1. rhombohedral Zr2Al4C5 (R-3m, rhombohedral), neutral aluminum vacancy (site 1 of 2), 44 atoms per supercell: DFT-PBEsol density of states within about 0.4 eV of the Fermi level 0.122 states/eV per atom
2. ThAu2Al2 (Cmme), Ag substituting for Au (5-fold site), 1 in 12: r²SCAN+D3(BJ) density of states within about 0.4 eV of the Fermi level 0.371 states/eV per atom
3. anti-CdI2-type Ag2F, neutral silver vacancy, 27 atoms per supercell: DFT-PBEsol density of states within about 0.4 eV of the Fermi level 0.117 states/eV per atom
4. orthorhombic Ag3Sb (Pmm2, orthorhombic), cadmium at the silver position (site 3 of 3), 16.7% Cd doping: DFT-r2SCAN density of states within about 0.4 eV of the Fermi level 0.319 states/eV per atom
5. C15 W2Zr, neutral zirconium-on-tungsten antisite, 24 atoms per supercell: DFT-r2SCAN density of states within about 0.4 eV of the Fermi level 0.526 states/eV per atom
6. Sn2Mo2SSe7 (P3m1), neutral Se vacancy (site 2 of 7), 36-atom cell: vdW-DF-C09 density of states within about 0.4 eV of the Fermi level 0.507 states/eV per atom
7. MgHf (R-3m): DFT-PBEsol density of states within about 0.4 eV of the Fermi level 0.756 states/eV per atom
8. cubic NiCo3Si8 (Pm-3m, cubic), germanium at the silicon position, 1-in-16 replacement: DFT-PBEsol density of states within about 0.4 eV of the Fermi level 0.274 states/eV per atom
9. monoclinic SnCuO2 (Pm, monoclinic), neutral tin vacancy (site 3 of 3), 24 atoms per supercell: DFT (LDA) density of states within about 0.4 eV of the Fermi level 0.424 states/eV per atom
10. cubic Ag3Li (Fm-3m, cubic): WC density of states within about 0.4 eV of the Fermi level 0.284 states/eV per atom
11. orthorhombic Mo2WTaSe8 (Pmm2, orthorhombic), neutral selenium vacancy (next to 2 Mo and 1 Ta), 24 atoms per supercell: PBE+D3(BJ) density of states within about 0.4 eV of the Fermi level 0.233 states/eV per atom
12. orthorhombic Sn8PtPd (C222, orthorhombic): LAK (remark: doubtful) density of states within about 0.4 eV of the Fermi level 0.365 states/eV per atom